PBE+D3(BJ) predicts that a neutral tin-site vacancy (VSn) (next to 6 I) in trigonal BrI3Sn2 (P3m1, trigonal) (24-atom cell, chemical potentials of the pure elements) has a defect formation energy of 2.26 eV.
MACE-MPA-0 (machine-learned potential) predicts that a neutral tungsten-site vacancy (VW) in hexagonal NbSe4W (P-6m2, hexagonal) (24-atom cell, chemical potentials of the pure elements) (remark: doubtful: it includes the strain energy of another functional's geometry) has a defect formation energy of 2.88 eV.
DFT (PBE) predicts that neutral aluminum on the lithium site (AlLi) (5-fold site) in orthorhombic AlLi4O6Ta (Amm2, orthorhombic) (36-atom cell, chemical potentials of the pure elements) (remark: doubtful: it includes the strain energy of another functional's geometry) has a defect formation energy of 1.82 eV.
DFT (PBE) gives neutral nitrogen on the carbon site (NC) in orthorhombic CHfN3Zr3 (Pmmm, orthorhombic) (32-atom cell, chemical potentials of the pure elements) (remark: doubtful: it includes the strain energy of another functional's geometry) a defect formation energy of -1.45 eV.
SevenNet-l3i5 (machine-learned potential) gives a neutral silicon-site vacancy (VSi) in orthorhombic platinum silicide (Pnma, orthorhombic) (in-plane strain: -2% biaxial, plane: (001), cell size: 32 atoms, μ_Pt at the Pt-rich limit) a defect formation energy of -0.72 eV.
AM05 gives a neutral Sn vacancy (site 3 of 4) in Sn2GeSi5 (Cm) (48-atom cell, from the pure elements) (remark: doubtful: it includes the strain energy of another functional's geometry) a defect formation energy of 2.13 eV.
PET-MAD-S 1.6 (machine-learned potential) gives a neutral titanium-site vacancy (VTi) in B2 RuTi (32-site supercell, μ_Ru at the Ru-rich limit) a defect formation energy of 2.15 eV.
PBE+D3(BJ) predicts that a neutral sulfur-site vacancy (VS) (next to 3 Mo) in hexagonal MoS4Ti (P-6m2, hexagonal) (24-atom cell, chemical potentials of the pure elements) has a defect formation energy of 3.51 eV.
DFT (PBEsol) predicts that a neutral Cu vacancy (site 2 of 3) in PtCu3Al8 (C222) (36-atom cell, from the pure elements) has a defect formation energy of 1.10 eV.
r2SCAN+D3(BJ)-ATM gives a neutral Sn vacancy in Ag6InSn (Pmm2) (32-atom cell, from the pure elements) (remark: doubtful) a defect formation energy of -0.77 eV.
PET-OMAD-S+D3(BJ) (machine-learned potential) gives neutral selenium on the tellurium site (SeTe) in trigonal Mg3Se2Te (P-3m1, trigonal) (54-atom cell, chemical potentials of the pure elements) a defect formation energy of -0.92 eV.
PBE+D3(BJ) gives a neutral silicon-site vacancy (VSi) in cubic As4Si3 (P-43m, cubic) (28-site supercell, μ_Si at the Si-rich limit) (remark: doubtful: it includes the strain energy of another functional's geometry) a defect formation energy of 0.99 eV.
DFT (PBE) predicts that a neutral Al-on-C antisite (next to 3 Nb and 3 Ti) in Ti3NbAl2C2 (P3m1) (32-atom cell, from the pure elements) (remark: doubtful: it includes the strain energy of another functional's geometry) has a defect formation energy of 6.98 eV.
MACE-MPA-0 (machine-learned potential) predicts that a neutral oxygen-site vacancy (VO) (site 2 of 3) in trigonal MgO6Zn5 (P31m, trigonal) (36-atom cell, chemical potentials of the pure elements) has a defect formation energy of 4.32 eV.
LAK predicts that a neutral fluorine-site vacancy (VF) in a sheet of cadmium fluoride (36-site supercell, μ_F at the F-rich limit) (remark: doubtful: it includes the strain energy of another functional's geometry) has a defect formation energy of 5.07 eV.
DFT (r2SCAN) predicts that neutral aluminum on the zirconium site (AlZr) (site 3 of 3) in trigonal Al6OZr10 (P-31m, trigonal) (34-atom cell, chemical potentials of the pure elements) (remark: doubtful: it includes the strain energy of another functional's geometry) has a defect formation energy of -0.20 eV.